DFT results

We ran r²SCAN+rVV10 on a film of hexagonal Mg (0001) on rhombohedral RbTbSe₂ (101̄4), lattice match 2 and found that its minimum distance across the interface d_min is 2.76 Å and its interface dipole is 1.06 eV.